Computed values

| Compound | Space group | System | Functional | Remark | Result |
|---|---|---|---|---|---|
| C diffusion along the Σ7 (321)[-111] symmetric tilt grain boundary in fcc Rh | - | - | PBEsol | the same calculation in r2SCAN missed its lab check | energy of the substitutional C above the most stable state of C there 0.75 eV; energy of the interstitial C above the most stable state of C there 0.00 eV |
| surface reaction CCHCHCHC(ads) → CHCHCHC(ads) + C(ads) on the Si/Ti-terminated (131) face of C54-TiSi2 (lattice parameters a < b < c) | - | - | harmonic transition-state theory on r²SCAN+rVV10//rev-vdW-DF2 | the same calculation in rev-vdW-DF2 missed its lab check on barriers; the surface itself rearranges | log10 of the backward rate constant in s⁻¹ (300 °C, per site at unit coverages) -1.2 |
| amorphous In-Ga-Zn oxide (In:Ga:Zn = 10:1:1) | - | O atom (bonded to 4 In at 2.11 to 2.24 Å), defect-free, quenched sample 2 | r²SCAN with semicore states | such values missed their lab check; a learned potential made the glass | quadrupole coupling C_Q of ¹⁷O 1.55 MHz |
| a-InGaZnO (In:Ga:Zn = 5:1:6) | - | Ga atom (bonded to 4 O; 3.94 Å from the defect) at an O vacancy (charge +2; the missing O was bonded to 2 In and 1 Ga; nearest metals In at 2.2 Å, Ga at 2.5 Å, Zn at 3.2 Å, Zn at 3.3 Å and In at 3.3 Å) | r²SCAN | such values missed their lab check; a learned potential made the glass; includes a lasting rearrangement of the glass | quadrupole coupling C_Q of ⁷¹Ga 11.9 MHz; field-gradient asymmetry η 0.80 |
| RuAl | Pm-3m, no. 221 | [100] tensile deformation with full transverse and shear relaxation | r²SCAN | - | lowest phonon frequency (over a small supercell's wavevectors without the translations, negative if imaginary, at 15% tensile strain) 1.94 THz |
| 4H-SiC | P63mc, no. 186 | complex formed by a chlorine-for-carbon substitution and an interstitial nitrogen atom, 4H polytype, charge -1, Cs symmetry, atom: the defect's N, with 3 Si and 1 Cl as neighbours | RPBE at r²SCAN's lattice | further local modes may be missing | single-atom (Einstein) wavenumber (stiffest axis, with all other atoms held) 707 cm-1 |
| one gallium atom on free-standing monolayer 1H-WSe2 with one tungsten vacancy | - | relaxed adsorption geometry, approach from above | r²SCAN+rVV10 | this method missed its lab check | height above the sheet's mid-plane 0.00 Å |
| a-Al2O3 with a surface OH coverage of 7.2 per nm² | - | MoO2Cl2 adsorbed on a full inhibitor layer of pyrrole (bound by pyrrole + OH* → C4H4N* + H2O; 2.7 per nm²), less one molecule per cell,, 1.11 nm² surface unit cell, gas-phase pressure of 10 Pa | transition-state theory on optB88-vdW//r²SCAN+rVV10 | not checked against measurements; one patch of a glass that a learned potential made; the slab has a lower form; with estimated vibrations | log10 of the equilibrium fractional coverage by the intact molecule, ignoring reactions (400 °C) -5.0 |
| aminated monoclinic HfO2(001), with 3.8 bridging NH2 and 3.8 bridging OH per nm² | - | reaction N-H* + MoO2Cl2 → N-MoO2Cl* + HCl (first ligand exchange), cell cross-section 1.06 nm² parallel to the surface | ωB97M-V//r²SCAN+rVV10 | not checked against measurements | adsorption energy before reaction (negative if bound) -2.00 eV; reaction energy (from the separated reactants to the separated products) 0.14 eV; reaction energy (from the separated reactants to the separated products, at the best site found) -0.71 eV; reaction energy (from the separated reactants to the adsorbed products, before desorption) -0.47 eV; desorption energy of the gaseous product 0.62 eV |
| product adduct in the gas-phase ligand-exchange reaction of MoOCl4 with AlH3 to give MoH(O)Cl3 and AlH2Cl | - | spin multiplicity 1 | r²SCAN-D4//ωB97X-D3(BJ) (ωB97X-V for some structures) | not checked against measurements | enthalpy at 298 K relative to the separated reactants -185.2 kJ/mol |
| ferroelectric orthorhombic (Pca2_1) Hf0.25Zr0.75O2 with 1.56% uncompensated oxygen vacancies (per O site) | - | σ = 0, Zr24Hf8O63 SQS (one configuration), homogeneous P reversal through Pbcm, O anions traversing the metal planes | r²SCAN | the same calculation in r2SCAN+rVV10 missed its lab check; real films switch at far lower fields | intrinsic coercive field from the path's steepest slope (forward) 15.2 MV/cm; intrinsic coercive field from the path's steepest slope (backward) 15.1 MV/cm |
| ZrCl4 over fluorinated c-In2O3(111) (bixbyite, 3.4 F_br per nm²) | - | molecularly adsorbed at 0.56 per nm² | RPBE-D3//r²SCAN+rVV10 | not checked against measurements; a bond of the surface opens | adsorption energy (negative if bound) -1.76 eV |
| ordered Hf0.5Zr0.5O2 | Pc, no. 7 | aluminum-for-hafnium substitution, polar orthorhombic phase, Hf and Zr in alternate (001) planes, charge 0, spin 1/2, about C1 symmetry, nucleus: O with 1 Al at 1.97 Å, 1 Zr at 2.40 Å and 1 Hf at 2.44 Å, with the most spin | HSE06 | a lower, rearranged state exists | isotropic ¹⁷O hyperfine coupling a -50.0 MHz; axial ¹⁷O hyperfine coupling b (A∥ = a + 2b) -124 MHz; quadrupole coupling eQVzz/h of ¹⁷O -13.4 MHz; field-gradient asymmetry η 0.28; net spin on the atom (in its Voronoi cell) 0.824 electrons; net s spin on the atom (in its PAW sphere) 0.012 electrons |
| monoclinic ZrO2 | P21/c | C on O's site next to C on O's site, charge -2, on the O site with 4 Zr at 2.15 to 2.27 Å and the O site with 3 Zr at 2.05 to 2.16 Å, atom: C with 1 C at 1.52 Å and 4 Zr at 2.14 to 2.73 Å, part of the defect | HSE06 ΔSCF on r²SCAN geometries | such values missed their lab check | core-level C 1s binding-energy shift (relative to interstitial C at charge +4) -10.98 eV |
| clean AlN(10-10) slab | - | C atom (in C2H6N; bonded to 3 H and N; one of 2 alike) of reacted SiMe2(NMe2)2 (split into C4H12NSi (on Al and N) and C2H6N (on Al)), adsorbate coverage of 1.08 per nm² | r²SCAN ΔSCF on r²SCAN+rVV10 geometries | its lab check passed, but had no case like this; other products may be lower | core-level C 1s binding energy (from the vacuum level of the adsorbate-free surface, calibrated to one measured line) 290.17 eV |
| diamond cubic Si | Fd-3m, no. 227 | substitutional nitrogen, net magnetization 1 μB (q = 0), 0 μB (q = -1) | HSE06 + one-dimensional multiphonon theory | from an extrapolated curve; other routes probably dominate; such values missed their lab check badly, and real capture can be far faster | direct multiphonon capture cross-section at 300 K (hole capture at charge -1) 3.8e-18 cm²; direct multiphonon capture cross-section at 150 K (hole capture at charge -1) 8.9e-20 cm²; direct multiphonon capture cross-section at 450 K (hole capture at charge -1) 3.3e-17 cm²; direct multiphonon capture coefficient at 300 K (hole capture at charge -1) 5.9e-11 cm³/s; activation energy of the capture cross-section near 300 K (hole capture at charge -1) 0.15 eV |
| Al0.75Sc0.25N, layered hexagonal, buckling suppressed by constraint, B dopant on 8.33% of cation sites | - | epitaxially strained to the (0001) plane of the wurtzite phase at +1% biaxial strain, single Al32Sc12B4N48 SQS | HSE06 on r²SCAN+rVV10 geometries | not checked against measurements | energy relative to the wurtzite film 173.9 meV per formula unit |
| bare TiN(100) | - | C atom (bonded to 3 H and Pt; one of 3 alike) of intact adsorbed Pt(MeCp)Me3, coverage 0.86 per nm² | RPBE ΔSCF on r²SCAN+rVV10 geometries | not checked against measurements; partly dissociated, with a bond stretched by over 18% | core-level C 1s binding-energy shift (relative to C bonded to 3 H and Pt in gaseous Pt(MeCp)Me3, after adding the adsorbate-free surface's work function) -2.67 eV |
| *AlHF → *AlF + *H over Mo(110) | - | - | optB88-vdW//rev-vdW-DF2 | this method puts whole depositions too far uphill | reaction energy (each species adsorbed separately) -0.31 eV |
| the bcc Nb(110) / bcc Mo(110) junction | - | listed from the bottom up, strained by up to 2.4%, close-packed rows parallel | PBEsol + Landauer transport | the same calculation in r2SCAN missed its lab check; an idealized interface | specific resistance 0.790 fΩ m²; mean electron reflection probability (incident from the lower Nb) 63.1 %; mean electron reflection probability (incident from the upper Mo) 42.3 %; Landauer conductance per area 0.6678 ×10¹⁵ S/m² |
| amorphous gallium-zinc oxide (1:5 Ga:Zn) | - | 12 Ga atoms, undefected host, quenched structure no. 1 | r²SCAN | not checked against measurements; a learned potential made the glass | standard deviation over atoms of the initial-state Ga 1s shift 0.29 eV; lowest initial-state Ga 1s binding-energy shift (relative to their mean) -0.53 eV; highest initial-state Ga 1s binding-energy shift (relative to their mean) 0.54 eV |
| a-Ta2O5 with a surface OH coverage of 4.7 per nm² | - | reaction OH* + EtOH → OEt* + H2O (EtOH = ethanol), cell footprint 1.27 nm² | r²SCAN+rVV10 | not checked against measurements; one patch of a glass that a learned potential made; the slab has a lower form | reaction energy (from the separated reactants to the adsorbed products) -0.96 eV; reaction energy (from the separated reactants to the separated products) -0.31 eV; desorption energy of the gaseous product 0.65 eV |
| electron-impact cracking of TiHF3 gas to TiHF2⁺ + F + 2e⁻ | - | - | r²SCAN-D4//ωB97X-D3(BJ) | not checked against measurements | thermochemical threshold energy at 0 K 14.94 eV |
| Si-O bond-breaking step in wet etching of Ga silicate by aqueous HF2⁻ (cluster model Si(OH)3-OGa(OH)2(H2O)) | - | plus 3 explicit H2O, etchant conc. 1 M, proceeding associatively | LC-ωPBE-D3(BJ)/SMD//B3LYP-D4 | this method missed its lab check; the metal has fewer neighbors than in many solids, so may react far more easily than its film; the metal may hold too few waters; forms with a further bridge, which can be much lower, were left out | Gibbs energy barrier at 25 °C (largest rise from the reactants or any minimum reached first) 43.1 kJ/mol; log10 of the Eyring rate per bond in s⁻¹ (25 °C, 1 mol/L of etchant) 5.2 |
| SiF2 adsorbed on bare NiAl(110) | - | coverage 1.08 per nm², intact | r²SCAN+rVV10 | - | net Bader charge on the adsorbate 0.02 e; work function change on adsorption 0.36 eV |
| one Ag atom on defect-free freestanding single-layer 1H-TaS2 | - | at its landing site | rev-vdW-DF2 | - | Bader charge of Ag 0.49 e; Hirshfeld moment of Ag 0.00 μB; net spin moment 0 μB; shortest Ag-S distance 2.54 Å; shortest Ag-Ta distance 3.16 Å |
| vapor-phase abstraction reaction of HfCl4 with hydrogen atoms producing HfCl3 and HCl | - | - | PW6B95-D3(BJ)//ωB97X-D3(BJ) | the same calculation in ωB97M-V missed its lab check on activation energies; the saddle lies below the separated products; strong spin-orbit coupling is left out | activation enthalpy at 298 K (from separated reactants, doublet path) 69.5 kJ/mol |
| TiF3(OH) → TiF2(OH) + F (gas phase) | - | - | r²SCAN-D4//ωB97X-D3(BJ) | not checked against measurements | bond dissociation energy at 0 K 6.02 eV |
| zinc-blende GaAs | F-43m | Co on Ga's site, with the pure elements as reservoirs | rev-vdW-DF2 with HSE06 band edges | not checked against measurements | formation energy with Fermi level in mid gap 1.55 eV; most stable charge with Fermi level in mid gap -1 e |
| HF adsorbate on the Co/Si-terminated CoSi(100) facet | - | - | r²SCAN+rVV10//rev-vdW-DF2 | the same calculation in rev-vdW-DF2 missed its lab check; the slab's lower magnetic state isn't used | adsorption energy (negative if bound) -0.40 eV |
| gaseous Fe(C6H6)⁺ | - | quartet, cation of: (benzene)iron | ωB97X-D3(BJ) | a structure keeps a stray imaginary mode | shortest Fe-C distance (center to ligand) 2.248 Å; longest Fe-C distance (center to ligand) 2.303 Å |
| Si0.5Ge0.5(100), with OH on each dimer's Si and H on its Ge, on alternate sides of the row | - | reaction O-H* + MoO2Cl2 → O-MoO2Cl* + HCl (first ligand exchange), cell cross-section 1.22 nm² parallel to the surface | HSE06-D3(BJ)//r²SCAN+rVV10 | not checked against measurements; one random arrangement of the alloy | adsorption energy before reaction (negative if bound) -1.00 eV; reaction energy (from the separated reactants to the separated products) -0.61 eV; reaction energy (from the separated reactants to the adsorbed products, before desorption) -1.05 eV; desorption energy of the gaseous product 0.44 eV |